LAK on r2SCAN geometries gives an O atom (bonded to 2 In and 1 Zn; to 3 In and 1 Zn without the defect; 2.81 Å from the defect) at an O vacancy holding one H (charge -1; as H on metal; the missing O was bonded to 3 In and 1 Ga; nearest metals Ga at 1.8 Å, In at 2.2 Å, In at 2.4 Å, In at 2.5 Å and Ga at 3.4 Å) in amorphous In-Ga-Zn oxide (In:Ga:Zn = 2:1:2) (remark: such values missed their lab check; a learned potential made the glass; it may ionize in a larger cell; metals trap two of the electrons, and in HSE06 such forms are almost never as stable as charge +1) an electric quadrupole coupling constant C_Q of the O-17 nucleus of 3.90 MHz.